Calculated properties

* sigma-5 (210)[001] symmetric tilt grain boundary in fcc Ir with Ag impurity, areal solute density 1/0.83 nm⁻²: r2SCAN (remark: this method missed its lab check) impurity segregation energy from substitutional solution in bulk iridium, energetically most favourable site (negative if bound) -1.04 eV